Simulation summary

LC-ωPBE-D3(BJ)/SMD//B3LYP-D4 predicts that the aqueous oxidation of the Si-H bond of Si(SiH3)(PH2)(OH)-H (a cluster model of silicon with phosphorus) by HO2⁻ (3 further explicit waters, etchant at 1 mol/L, multistep oxidation) (remark: this method missed its lab check) has a largest free energy barrier at 25 °C measured from the reactants or any preceding minimum of 77.5 kJ mol⁻¹ and a log₁₀(k_TST/s⁻¹) per bond (25 °C, [etchant] = 1 M) of -0.8.
ωB97M-V/C-PCM//B3LYP-D4 gives the aqueous cleavage of the Si-O bond of SiF3-OB(OH)3⁻ (a cluster model of borosilicate glass) by F⁻ (3 further explicit waters, etchant at 1 mol/L, an alternative to the lowest path found, associative path) (remark: this method missed its lab check; continuum solvation is poor at so high a charge) a largest free energy barrier at 25 °C measured from the reactants or any preceding minimum of 50.8 kJ mol⁻¹.
LC-ωPBE-D3(BJ)/SMD//B3LYP-D4 predicts that Ge-Sn bond breaking by F⁻(aq) in GeSn modeled as a GeF3-SnH3 cluster (3 further explicit waters, etchant at 1 mol/L, an alternative to the lowest path found, associative path) (remark: this method missed its lab check; rough, as a constrained structure stands in for a saddle) has a largest free energy barrier at 25 °C measured from the reactants or any preceding minimum of 138.4 kJ mol⁻¹.
ωB97M-V/C-PCM//B3LYP-D4 gives the reaction of the HF2⁻ ion with SiH(GeH3)F-H (a cluster model of SiGe) in water that breaks the Si-H bond (3 further explicit waters, etchant at 1 mol/L, associative path) (remark: this method missed its lab check) a largest free energy barrier at 25 °C measured from the reactants or any preceding minimum of 62.0 kJ mol⁻¹ and a log₁₀(k_TST/s⁻¹) per bond (25 °C, [etchant] = 1 M) of 1.9.
PBE0-D3(BJ)/SMD//B3LYP-D4 predicts that the aqueous cleavage of the Si-O bond of SiF3-OSiH3 (a cluster model of SiO2) by H2PO4⁻ (3 further explicit waters, etchant at 1 mol/L, an alternative to the lowest path found, associative path) (remark: this method missed its lab check) has a largest free energy barrier at 25 °C measured from the reactants or any preceding minimum of 37.9 kJ mol⁻¹.
ωB97M-V/C-PCM//B3LYP-D4 gives Si-N bond breaking by aqueous NH4⁺/HF2⁻ etchant in the Si nitride model cluster Si(OH)3-N(SiH3)2 (3 further explicit waters, etchant at 1 mol/L, its parts already together, an alternative to the lowest path found, associative path) (remark: this method missed its lab check; ωB97M-V's Si-N barriers are far below those from measured etch rates) a largest free energy barrier at 25 °C measured from the reactants or any preceding minimum of 71.5 kJ mol⁻¹.
LC-ωPBE-D3(BJ)/SMD//B3LYP-D4 predicts that Sc-O bond breaking by F⁻(aq) in Sc2O3 modeled as a Sc(OH)F(H2O)-OSc(OH)2(H2O) cluster (3 further explicit waters, etchant at 1 mol/L, a path on which the metal first binds the new group) (remark: this method missed its lab check; the metal has fewer neighbors than in many solids, so may react far more easily than its film; the metal may hold too few waters; ωB97M-V's barriers on metals are below measured ones; forms with a further bridge, which can be much lower, were left out) has a largest free energy barrier at 25 °C measured from the reactants or any preceding minimum of 49.7 kJ mol⁻¹ and a log₁₀(k_TST/s⁻¹) per bond (25 °C, [etchant] = 1 M) of 4.1.
r2SCAN-D4/SMD//B3LYP-D4 gives Si-Si bond cleavage in SiH2(OH)-SiF3 (a cluster model of silicon) by OH⁻ in aqueous solution (3 further explicit waters, etchant at 1 mol/L, associative path) (remark: this method missed its lab check) a largest free energy barrier at 25 °C measured from the reactants or any preceding minimum of 46.1 kJ mol⁻¹ and a log₁₀(k_TST/s⁻¹) per bond (25 °C, [etchant] = 1 M) of 4.7.